## TlPuSe4 (#125)
r²SCAN+rVV10 results
m_e* in the ab plane: 1.0 m0

## CsHgAuSe2 (#67)
r²SCAN+rVV10 results
conduction-band effective mass along b: 0.21 m0
electron mass parallel to the a-axis: 0.43 m0
electron effective mass along c: 0.58 m0

## FrCl3 (#62)
r²SCAN+rVV10 results
electron effective mass along c: 16 m0
electron mass parallel to the a-axis: 17 m0
conduction-band effective mass along b: 29 m0

## C20H18F4N2NiO6 (#2)
r²SCAN+rVV10 results
electron mass 18° off the [011] direction: 3.4 m0
electron mass 22° off the [101] direction: 5.3 m0
electron mass 13° off the [11−1] direction: 6.9 m0

## Sr2HIO6 (#1)
r2SCAN results
electron mass 9° off the [011] direction: 0.58 m0
electron mass 9° off the [01−1] direction: 0.64 m0
effective electron mass at 11° to the a* axis: 0.74 m0

## RbBa2P5O15 (#7)
r2SCAN results
m_e* (12° from c*): 0.50 m0
conduction-band effective mass along b: 0.55 m0
effective electron mass at 12° to the a direction: 0.56 m0

## PbZrO3 (#8)
r2SCAN results
effective electron mass along a*: 0.27 m0
conduction-band effective mass along b: 0.48 m0
electron effective mass along c: 0.49 m0

## K4U3TiN8 (#5)
r2SCAN results
conduction-band effective mass along b: 12 m0
effective electron mass at 10° to the a direction: 34 m0

## Ce2N2Se (#194)
r2SCAN results
m_e* in the ab plane: 5.2 m0
electron effective mass along c: 3.6 m0

## RhGeSbO6 (#163)
r2SCAN results
m_e* in the ab plane: 1.5 m0
electron effective mass along c: 0.82 m0

## Ta2Ru3Ge2 (#160)
r2SCAN results
m_e* in the ab plane: 0.38 m0
electron effective mass along c: 0.28 m0

## Sr4AlNbO8 (P21/c)
r2SCAN results
conduction-band effective mass along b: 0.59 m0

## BiFeO4 (I41md)
r²SCAN+U results
m_e* in the ab plane: 0.26 m0
electron effective mass along c: 0.21 m0

## Nb3SeI4Cl3 (#156)
r²SCAN+rVV10 results
m_e* in the ab plane: 3.6 m0
electron effective mass along c: 1.7 m0

## MnHClF2 (#11)
r²SCAN+U+rVV10 results
m_e* (13° from c*): 0.45 m0
effective electron mass at 13° to the a direction: 0.54 m0
conduction-band effective mass along b: 0.55 m0

## C9H15N3O (#2)
r²SCAN+rVV10 results
effective mass of electrons (7° from the normal to the a–c plane): 2.2 m0
effective electron mass at 4° to the a direction: 3.5 m0
m_e* (2° from c*): 40 m0

## Fr3La(AsO4)2 (#164)
r2SCAN results
m_e* in the ab plane: 0.40 m0
electron effective mass along c: 0.38 m0

## Ag2GaAlO4 (#82)
r2SCAN results
m_e* in the ab plane: 0.31 m0
electron effective mass along c: 0.32 m0

## GdTlPo2 (R-3m)
r²SCAN+rVV10 results
m_e* in the ab plane: 0.74 m0
electron effective mass along c: 5.7 m0

## C11H19N3O6 (#2)
r²SCAN+rVV10 results
electron mass 7° off the [01−1] direction: 4.1 m0
effective electron mass at 8° to the a* axis: 28 m0

## SrSnSiS4 (P21/m)
r2SCAN results
conduction-band effective mass along b: 0.46 m0
conduction-band effective mass along the [101] axis: 1.1 m0
electron mass 16° off the [10−1] direction: 9.3 m0

## Cs2U3ReO12 (#166)
r²SCAN+U results
m_e* in the ab plane: 5.5 m0
electron effective mass along c: 12 m0

## AgGa4Te7 (#31)
r²SCAN+rVV10 results
electron mass parallel to the a-axis: 0.24 m0
electron effective mass along c: 6.1 m0
conduction-band effective mass along b: 17 m0

## Sr3Fe2O8 (#166)
r²SCAN+U results
m_e* in the ab plane: 1.4 m0
electron effective mass along c: 24 m0